Calculated properties

1. HfW2SiC4 (P3m1): HSE12 volume per atom 12.9 Å³/atom
2. MoFe4 (I4/m): DFT-PBEsol volume per atom 11.8 Å³/atom
3. Rh7In (Fm-3m): TM volume per atom 14.3 Å³/atom
4. AlAu (P-3m1), 2/2 superlattice: DFT-PBEsol volume per atom 16.7 Å³/atom
5. MgCd2Zn3Te6 (P3m1): hybrid DFT (HSE06) volume per atom 31.9 Å³/atom
6. AgCuHgSnS4 (I-4): AM05 volume per atom 22.5 Å³/atom
7. La6MoO12 (R-3), biaxial ε∥ = -0.75%, (10-10) plane: DFT-PBEsol volume per atom 15.5 Å³/atom
8. HfFe5 (F-43m), under 5 GPa: r2SCAN+rVV10 volume per atom 12.8 Å³/atom
9. MgGeSe2 (R-3m): DFT-PBEsol volume per atom 21.3 Å³/atom
10. PbRuTeO6 (P312), biaxial ε∥ = +1%, (0001) plane: HISS volume per atom 14.2 Å³/atom
11. VPdGa (P-62m): DFT (r2SCAN) volume per atom 14.7 Å³/atom
12. Sn3HfO8 (C2/m): PET-OMat-S (machine-learned potential) volume per atom 12.7 Å³/atom
13. MgZn3S2Se2 (R3m), under uniaxial strain of -0.5% in the [0001] direction: MACE-MPA-0 (machine-learned potential) volume per atom 22.7 Å³/atom
14. Hf2TiMoN4 (P2/m): DFT (r2SCAN) volume per atom 10.7 Å³/atom
15. TiP (R3m): PET-OMat-S (machine-learned potential) volume per atom 15.6 Å³/atom
16. HfNb3C2N2 (Pmmm): DFT-PBEsol volume per atom 11.0 Å³/atom